Calculated properties

| formula | functional | lowest optical phonon at the zone centre (negative if imaginary) [cm⁻¹] |
|---|---|---|
| cubic perovskite yttrium orthoaluminate | PBEsol | -98.74 |